Calculated properties

RuCoPdNiSi8 (space group Cm) was studied in MACE-MPA-0 (machine-learned potential) (remark: doubtful: the cell and its end members may not have kept one structure), where its energy of mixing from RuCo2NiSi8 and RuPd2NiSi8 in the Cm structure equals -0.406 meV/atom.